Q: What does r²SCAN+rVV10 give for a neutral Te vacancy in As2Te2S (space group R-3m) (Te-rich)?
A: The formation energy is 1.1 eV.

Task: estimate the r²SCAN+U result for a neutral Ca vacancy in CaFe3Ti4O12 (space group Im-3) (Ca-rich).
Answer: formation energy 5.8 eV

Q: What does r2SCAN give for a neutral missing Sb atom in Ni2CeSb2 (space group P4/nmm) (2b site (0.75, 0.25, 0.5), under Sb-rich conditions)?
A: The formation energy is 1.5 eV.

Q: What does r2SCAN give for a neutral missing O atom in ordered Hf0.75Zr0.25O2 (space group I-42m) (8i site at (0.25, 0.25, 0.1), O-rich conditions) (remark: Another defect let the crystal relax to a form that is 22 meV per atom lower, so the crystal is unstable at 0 K, and these numbers are for the undistorted form)?
A: The formation energy is 6.3 eV.

Task: estimate the r2SCAN result for a neutral Co vacancy in Co2FeAl (space group Fm-3m) (Co-rich).
Answer: formation energy 2.0 eV

Q: What does r²SCAN+U give for a neutral missing O atom in AlMoO9P2 (space group P4/ncc) (O-rich chemical potential, lattice site 4c, frac. coords. [0.25, 0.25, 0.48])?
A: The formation energy is 2.6 eV.

Task: estimate the r2SCAN result for a neutral missing N atom in VTi3N4 (space group Cmmm) (4h position, fractional coordinates 0.25, 0, 0.5, under nitrogen-rich conditions).
Answer: formation energy 2.9 eV

Task: estimate the r2SCAN result for a neutral missing B atom in Pd3B (space group Pnma) (B-rich limit).
Answer: formation energy 1.0 eV

Q: What does r²SCAN+U give for a neutral missing Ni atom in nickel aluminate (space group Imma) (Ni-rich limit)?
A: The formation energy is 4.6 eV.

Task: estimate the r²SCAN+rVV10 result for a neutral missing P atom in La6P2Se3S (space group C2/m) (P-rich limit).
Answer: formation energy 4.6 eV

Task: estimate the r2SCAN result for a neutral missing Cu atom in Cu2ScLa (space group P4/mmm) (Cu-rich limit).
Answer: formation energy 1.0 eV

Task: estimate the r2SCAN result for a neutral Si vacancy in rhombohedral Ca3SiO5 (space group R3m) (site 3a at 0 0 0.44, Si-rich) (remark: Another defect let the crystal relax to a form that is 6 meV per atom lower, so the crystal is unstable at 0 K, and these numbers are for the undistorted form).
Answer: formation energy 13.0 eV